{"compound": "Ni2CuGa4", "space_group": "I4/mmm, tetragonal", "method": "DFT-HSE06", "lowest Γ-point phonon frequency excluding acoustic modes (imaginary reported as negative) [cm⁻¹]": 59.01}
{"compound": "LaY3O4F4", "space_group": "I4mm, tetragonal", "method": "DFT-r2SCAN", "theoretical band-gap energy [eV]": 5.13}
{"compound": "LiCu2BiS4", "space_group": "I-42m, tetragonal", "system": "-1.5% biaxial strain in the (001) plane", "method": "DFT-r2SCAN", "lowest Γ-point phonon frequency excluding acoustic modes (imaginary reported as negative) [cm⁻¹]": 70.53}
{"compound": "Nb6C2N", "space_group": "P312, trigonal", "method": "DFT-r2SCAN", "volume [Å^3/atom]": 13.8}
{"compound": "white tin (Sn)", "system": "+1% uniaxial strain along [001]", "method": "DFT-HSE06", "density of states within about 0.2 eV of the Fermi energy [states/eV per atom]": 0.414, "mean magnitude of the group velocity on the Fermi surface [10⁵ m/s]": 14.27, "strain energy per atom [meV/atom]": 0.614, "uniaxial stress (tension positive) [GPa]": 0.828}
{"compound": "Al3PBiSb", "space_group": "P3m1", "method": "PBE0", "theoretical band-gap energy [eV]": 1.12}
{"compound": "GaAl2N2P", "space_group": "Cm, monoclinic", "system": "+1.2% biaxial strain in the (100) plane", "method": "DFT-HSE06", "theoretical band-gap energy [eV]": 1.10}
{"compound": "Sc2ZrNbGe2", "space_group": "P-4m2", "method": "MACE-MPA-0 (machine-learned potential)", "volume [Å^3/atom]": 19.8}
{"compound": "InS", "space_group": "R3m, rhombohedral", "system": "-1.2% biaxial strain in the (0001) plane", "method": "r2SCAN+D3(BJ)", "lattice strain perpendicular to the (0001) planes [%]": 0.894}
{"compound": "4Hb-TaS2", "system": "-2.25% biaxial strain in the (11-20) plane", "method": "r2SCAN+D3(BJ)", "lattice parameter c [Å]": 23.23, "mass per unit volume [g/cm³]": 7.351, "mean distance to the closest neighbouring atom [Å]": 2.445, "shortest S–neighbor distance in the first coordination shell [Å]": 2.443, "maximum distance from S to its first-shell neighbors [Å]": 2.467, "lattice strain perpendicular to the (11-20) planes [%]": 0.849, "measured": "unstrained TaS2 (4Hb, P63/mmc): a = 3.332, c = 23.62 Å; unstrained TaS2 (trigonal): density 7.1 g/cm³ (powder, pyknometric)"}
{"compound": "RbYIn2Br6", "space_group": "R3", "method": "DFT-r2SCAN", "hole effective mass m_h* harmonically averaged over directions [m_e]": 1.449, "elastic stiffness constant C11 [GPa]": 19.60, "elastic stiffness constant C12 [GPa]": 17.53, "elastic stiffness constant C13 [GPa]": 9.50, "elastic stiffness constant C33 [GPa]": 9.24}
{"compound": "PbHg3S2Te2", "space_group": "Amm2", "method": "DFT-HSE06", "CBM effective mass [m_e]": 0.25}
{"compound": "In4AlN5", "space_group": "R3m, rhombohedral", "system": "-1.5% uniaxial strain along [1-100]", "method": "DFT-PBEsol", "remark": "without LO-TO splitting", "ω_max(Γ) [cm⁻¹]": 739}
{"compound": "GaIn3As4", "space_group": "P2/m", "system": "at 3 GPa", "method": "DFT-HSE06", "volume [Å^3/atom]": 21.4}
{"compound": "NbW2Si6", "space_group": "C222, orthorhombic", "method": "DFT-r2SCAN", "density of states within about 0.2 eV of the Fermi energy [states/eV per atom]": 0.230}
{"compound": "Sr2CaMg6Sb6", "space_group": "P-31m, trigonal", "method": "DFT-PBEsol", "ε_s": 16.4}
{"compound": "TaZnGaMg", "space_group": "I-4m2, tetragonal", "method": "DFT-PBEsol", "lowest Γ-point phonon frequency excluding acoustic modes (imaginary reported as negative) [cm⁻¹]": 118.9}
{"compound": "Cu2HgSiSe4", "space_group": "I-42m, tetragonal", "method": "DFT (LDA)", "E_form [eV/atom]": -0.27}
{"compound": "Ca2SiSe2S2", "space_group": "Cc, monoclinic", "method": "DFT-PBEsol", "ε_s": 12.5}
{"compound": "ZnIn2GeO6", "space_group": "R-3, rhombohedral", "method": "DFT-PBEsol", "remark": "without LO-TO splitting", "ω_max(Γ) [cm⁻¹]": 663}
{"compound": "TaCu2", "space_group": "Fmmm", "method": "DFT-PBEsol", "remark": "doubtful: it relaxed to a cell whose proportions differ from the given one's by over 8%", "v_t (polycrystal) [km s⁻¹]": 2.024, "Θ_D (elastic) [K]": 285.5}
{"compound": "BaInPdCd", "space_group": "R3m, rhombohedral", "method": "DFT (LDA)", "volume [Å^3/atom]": 26.7}
{"compound": "AuGaSe2", "space_group": "P1", "method": "rev-vdW-DF2", "remark": "doubtful", "CBM effective mass [m_e]": 0.38}
{"compound": "Na2LiRhH6", "space_group": "P-3m1, trigonal", "method": "DFT-HSE06", "E_form [eV/atom]": -0.46}
{"compound": "WRu4Al3", "space_group": "P4/mmm", "method": "MS0", "volume [Å^3/atom]": 13.6}
{"compound": "TaWNb2C4", "space_group": "P3m1, trigonal", "method": "r2SCAN+SOC", "volume [Å^3/atom]": 11.2}
{"compound": "Ti2NiSi2", "space_group": "P4/mbm, tetragonal", "method": "DFT-r2SCAN", "lattice parameter a [Å]": 5.964, "lattice parameter c [Å]": 3.861, "mass per unit volume [g/cm³]": 5.093, "mean distance to the closest neighbouring atom [Å]": 2.398}
{"compound": "AuCuGa2O4", "space_group": "P-6m2", "system": "at 4 GPa", "method": "PBEsol+D3(BJ)", "theoretical direct gap E_g,dir [eV]": 1.486}
{"compound": "MgYAu2Cd2", "space_group": "P-3m1, trigonal", "system": "+1.5% biaxial strain in the (0001) plane, other dimensions held", "method": "DFT-HSE06", "density of states within about 0.2 eV of the Fermi energy [states/eV per atom]": 0.404, "strain energy per atom [meV/atom]": 6.402, "mean biaxial stress (tension positive) [GPa]": 3.103}
{"compound": "NbB3", "space_group": "R-3m, rhombohedral", "method": "DFT-r2SCAN", "mass per unit volume [g/cm³]": 5.244, "mean distance to the closest neighbouring atom [Å]": 1.895, "lattice parameter a [Å]": 5.255, "lattice parameter c [Å]": 9.958, "mean bond length between the Nb site and its 12 nearest neighbours [Å]": 2.415}
{"compound": "Cs2RbAlF6", "space_group": "Fm-3m, cubic", "method": "SevenNet-0 (machine-learned potential)", "volume [Å^3/atom]": 19.4}
{"compound": "Mg2Ta2O7", "space_group": "C2/m", "method": "PET-OMAD-S (machine-learned potential)", "volume [Å^3/atom]": 13.6}